Within GGA-PBEsol, Sn2SiGeO8 (Pmmm) (remark: doubtful: the cell and its end members may not have kept one structure) is found to have an excess enthalpy over a mechanical mixture of Pmmm SnGeO4 and Pmmm SnSiO4 of -2.715 meV/atom.